First-principles data

Li2Ga2S3Se [R3m] by HSE06+D3(BJ) -> calculated band gap 0.00 eV
ordered ZnI₀.₅Br₁.₅ [P-4m2] by PBEsol -> lowest optical phonon at the zone centre (negative if imaginary) -155.3 cm⁻¹
TaAgNiCu [I-4m2], with the lattice vectors of TaRhNiCu by optB88-vdW -> calculated band gap 0.00 eV
WTi₂Si₆ [C222] by mBEEF -> volume 13.5 Å³/atom
ordered Sn₀.₂₅Si₀.₇₅ [P3m1] by GFN1-xTB (tight binding) -> volume 24.1 Å³/atom
Ti₃V₃Mo₂WCo₃ [Imm2] by SevenNet-0 (machine-learned potential) -> shear modulus (Hill average) 32.93 GPa, Young's modulus (Hill average) 93.73 GPa, highest zone-centre vibration of the computed cell 257.1 cm⁻¹, energy of mixing from TiVMoCo and TiVWCo in the F-43m structure -3.038 meV/atom, Poisson's ratio (Hill average) 0.423, longitudinal speed of sound in a polycrystal 5.421 km/s
WMoSi4 [P4/nmm] by r2SCAN-L -> volume 13.5 Å³/atom
Ca₄Sn₃As₅ [Cm] by HSE06 -> volume 25.0 Å³/atom
SrCa3Pt4Ga2 [C2] by r2SCAN+SOC -> volume 21.7 Å³/atom
hexagonal BaBr₂, uniaxially strained by +3% along [1-100] by r2SCAN -> lattice constant a 8.713 Å, lattice constant c 4.842 Å, density 4.749 g/cm³, mean distance to the nearest neighbour 3.311 Å, shortest distance from Br to its first shell of neighbours 3.227 Å, longest distance from Br to its first shell of neighbours 3.947 Å; vs experiment: unstrained BaBr2 (Pnma): density = 4.78 g/cm³ (298 K)
La₂AgCuSi₂ [P-6m2] by r2SCAN -> energy of formation -0.63 eV/atom
LaIn₂Al₂ [I4/mmm] by HISS -> density of states within about 0.2 eV of the Fermi level 0.466 states/eV per atom
ordered Ga₀.₂₅Al₀.₇₅Sb₀.₇₅As₀.₂₅ [Pm] by PBEsol -> energy of formation -0.16 eV/atom
RhCu [P4/mmm] by r2SCAN+rVV10 -> net moment 0.50 μB/atom
ordered Ag₂CdIn₀.₅Ga₀.₅ [Cmmm] by r2SCAN (remark: doubtful: two programs disagree under PBEsol) -> lattice constant b 7.674 Å
AgScS₂ [P3m1] by r2SCAN -> elastic constant C13 55.97 GPa, elastic constant C33 123.1 GPa, elastic constant C44 10.20 GPa, Poisson's ratio (Hill average) 0.374, longitudinal speed of sound in a polycrystal 4.857 km/s, transverse speed of sound in a polycrystal 2.176 km/s